Computed values

the aqueous oxidation of the Si-Si bond of Si(OH)3-SiH2PH2 (a cluster model of phosphorus-doped silicon) by H2O2, 3 further explicit waters, etchant at 1 mol/L, multistep oxidation; B3LYP-D4/C-PCM (remark: this method missed its lab check); free energy difference at 25 °C between the two points that fix the ωB97M-V barrier (upper minus lower) 87.7 kJ/mol
amorphous indium gallium zinc oxide with an atomic ratio of In:Ga:Zn = 1:1:2, O atom (bonded to 1 In, 1 Ga and 2 Zn; 2.76 Å from the defect) at interstitial H (charge -1; as H on metal; nearest metals Zn at 1.6 Å, In at 1.9 Å, Ga at 2.5 Å, Ga at 3.0 Å and Ga at 3.4 Å); HSE06 on r2SCAN geometries (remark: such values missed their lab check; a learned potential made the glass; usually not the lowest form at this charge; includes a lasting rearrangement of the glass); C_Q(¹⁷O) -2.43 MHz
Mg6/Rh(111), not reacted with the substrate; RPBE (remark: the same calculation in r2SCAN+rVV10 missed its lab check; a larger cell may hold a lower, longer shape; the program warned about an electronic state); flat-lying to heaped or upright conversion energy 1.08 eV
the aqueous cleavage of the Si-C bond of SiF3-CH2SiH3 (a cluster model of SiC or SiCO) by two HF, 3 further explicit waters, etchant at 1 mol/L, its parts already together, associative path; ωB97M-V/C-PCM//B3LYP-D4 (remark: this method missed its lab check); relative Gibbs energy of the pre-reactive complex (25 °C, separated reactants as zero) 37.4 kJ/mol; G_rel of the Si–F bond-forming, H-transfer transition state TS1 (25 °C, zero at separated reactants) 53.7 kJ/mol; Gibbs free energy of the intermediate (adduct) relative to the separated reactants at 25 °C 45.4 kJ/mol; G(TS2) − G(separated reactants), Si–F forming, Si–C breaking, H transfer, 25 °C 155.1 kJ/mol; Gibbs free energy of the product complex relative to the separated reactants at 25 °C -68.8 kJ/mol